With rSCAN, we obtain for Sc2Pt4Zn3 (C2/m) (remark: doubtful: it includes the strain energy of another functional's geometry) an enthalpy of formation of -0.92 eV/atom.